Sr3Ti2ZrO9 in P-3m1, trigonal | DFT (PBEsol) | direction-averaged optical dielectric constant 5.658 | long-wavelength refractive index n∞ averaged over polarisation directions 2.379 | signed birefringence (nε − nω) -0.004 | lowest optical phonon frequency at Γ (imaginary shown as negative) -35.09 cm⁻¹
Pb6SeTe5 in C2/m, monoclinic | PET-OMAD-S (machine-learned potential) | formation energy from the elements -0.39 eV per atom